DFT results

Within r2SCAN+rVV10, Heusler Ru2MnGe is found to have a cohesive energy of 5.60 eV per atom. Cs2CdSn3Se8 (P2_12_12_1) was studied in DFT-r2SCAN, where its cohesive energy equals 3.11 eV per atom. Within DFT-r2SCAN, gadolinium gallium garnet (Gd3Ga5O12) is found to have a cohesive energy of 5.76 eV per atom. monoclinic GeP (C2/m) was studied in r2SCAN+rVV10, where its cohesive energy equals 3.82 eV per atom. NaSi3BO8 (P-1) was studied in r2SCAN+rVV10, where its cohesive energy equals 6.34 eV per atom. chalcopyrite AgFeSe2 was studied in r2SCAN+rVV10, where its cohesive energy equals 3.66 eV per atom. L12 FePd3 (Pm-3m) was studied in DFT-r2SCAN, where its cohesive energy equals 4.39 eV per atom. alpha-Bi2Te3 (geometry optimized at the r²SCAN+rVV10 level) was studied in diffusion Monte Carlo, where its cohesive energy equals 2.67 eV per atom. Experiment gives Bi2Te3 (R-3m) a cohesive energy of 2.34 eV per atom (heats of formation).